{"formula": "RbBaP", "sg": "F-43m, no. 216", "xc": "DFT-HSE06", "remark": "doubtful: it includes the strain energy of another functional's geometry", "formation energy per atom [eV atom⁻¹]": -0.7}
{"formula": "AgCuTl2S4", "sg": "I-4, no. 82", "xc": "DFT-r2SCAN", "formation energy per atom [eV atom⁻¹]": -0.3}
{"formula": "Rh2CuV", "sg": "Fm-3m, no. 225", "xc": "vdW-DF-cx", "remark": "doubtful: it includes the strain energy of another functional's geometry", "formation energy per atom [eV atom⁻¹]": -0.3}
{"formula": "InAlBP3", "sg": "Pmn21, no. 31", "xc": "optPBE-vdW", "formation energy per atom [eV atom⁻¹]": -0.2}
{"formula": "Sc2AlN", "sg": "P63/mmc", "xc": "optB86b-vdW", "formation energy per atom [eV atom⁻¹]": -1.3}
{"formula": "Ti2GaSn", "sg": "I-4m2", "xc": "DFT-r2SCAN", "formation energy per atom [eV atom⁻¹]": -0.4}
{"formula": "Ta2Pt3", "sg": "I4/mmm, no. 139", "xc": "vdW-DF3-opt2", "formation energy per atom [eV atom⁻¹]": -0.6}
{"formula": "CaAuSi", "sg": "P-6m2, no. 187", "xc": "rSCAN", "formation energy per atom [eV atom⁻¹]": -0.7}
{"formula": "Zn2Sn2AsBiSb2", "sg": "C2, no. 5", "xc": "DFT-HSE06", "remark": "doubtful: it includes the strain energy of another functional's geometry", "formation energy per atom [eV atom⁻¹]": -0.1}
{"formula": "IrSn2", "sg": "Fm-3m, no. 225", "xc": "MS2", "formation energy per atom [eV atom⁻¹]": -0.4}
{"formula": "NaAsS2", "sg": "C2/c, no. 15", "xc": "DFT-PBEsol", "formation energy per atom [eV atom⁻¹]": -0.6}
{"formula": "RbMgCsF4", "sg": "I4mm, no. 107", "xc": "DFT (LDA)", "remark": "doubtful: it includes the strain energy of another functional's geometry", "formation energy per atom [eV atom⁻¹]": -3.3}